Calculated properties

With revPBE, we obtain for Vac_{Ge}^× (6-fold site) in Sn3Ge3N8 in R-3m (28-atom supercell) a total spin magnetic moment of the cell of 4 Bohr magnetons and a maximum local spin moment of 0.539 Bohr magnetons.

With GGA-PBEsol, we obtain for H substituting for O in ZrO2 in P42/nmc (1 in 16) a total spin magnetic moment of the cell of 0.999 Bohr magnetons and a maximum local spin moment of 0.202 Bohr magnetons.

Calculations on Vac_{N}^× (site 1 of 2) in β-Ge3N4 in P63/m (28-atom supercell) with GGA-PBEsol (remark: doubtful: the moment doesn't fit the electron count, so bands are partly filled on this k-mesh) yield a total spin magnetic moment of the cell of 0.519 Bohr magnetons and a maximum local spin moment of 0.063 Bohr magnetons.

With DFT-LDA, we obtain for a neutral Zn vacancy (site 1 of 3) in Mg3Zn5O8 in Amm2 (32-atom cell) a total spin magnetic moment of the cell of 1.984 Bohr magnetons and a maximum local spin moment of 0.282 Bohr magnetons.